DFT results

Compound & System & Method & Remark & Result \\
\hline
the gas-phase ion-pair formation e⁻ + VOCl2 → VCl2⁺ + O⁻ + e⁻ & - & B2GP-PLYP-D3(BJ)//ωB97X-D3(BJ) & not checked against measurements & thermochemical onset at 0 K 13.84 eV \\
interstitial F at the Σ5 (310)[001] symmetric tilt grain boundary in CsCl-type IrAl & one solute atom per 0.85 nm² & GGA-PBEsol & not checked against measurements & lowest segregation energy relative to an interstitial site in bulk IrAl (negative = favored) -3.87 eV \\